Calculated properties

an adatom of Re on free-standing monolayer 2H-WSe2; r2SCAN+rVV10 (remark: the same atoms are lower as another defect; not checked against measurements); E_f (q = 0) vs. hcp Re 6.10 eV